[WC] AgAl₃ (No. 221): density of states within about 0.2 eV of the Fermi energy = 0.337 states/eV per atom, mean Fermi speed = 13.40 10⁵ m/s